Calculated properties

- ScCoPtGa (space group F-43m): r²SCAN reflectance at a wavelength of 450 nm 44 %, reflectance at a wavelength of 550 nm 47 %, reflectance at a wavelength of 633 nm 48 %, reflectance at a wavelength of 650 nm 50 %